Simulation summary

| formula | functional | remark | electronic reaction energy [eV] | reaction free energy with each gas at 1 bar (200 °C) [eV] | reaction free energy with each gas at 1 bar (300 °C) [eV] | reaction free energy with each gas at 1 bar (400 °C) [eV] |
|---|---|---|---|---|---|---|
| reaction CoCp(CO)2(g) + 5/2 HCHO(g) → Co(s) + 5/2 C2H2(g) + 9/2 CO(g) + 5/2 H2(g) | rev-vdW-DF2 | this method missed its lab check, putting depositions too far uphill | 8.05 | 3.16 | 2.29 | 1.43 |